Computed values

the protolytic ligand substitution of HfCl$_{4}$(g) with (CH$_{3}$)$_{3}$CNH$_{2}$(g) that produces Hf((CH$_{3}$)$_{3}$CNH)Cl$_{3}$(g) and releases HCl(g) was studied in CCSD(T)//ωB97X-D3(BJ) (remark: the same calculation in ωB97M-V missed its lab check on transition metals' reaction enthalpies), where its reaction enthalpy at 298 K equals 56.3 kJ/mol.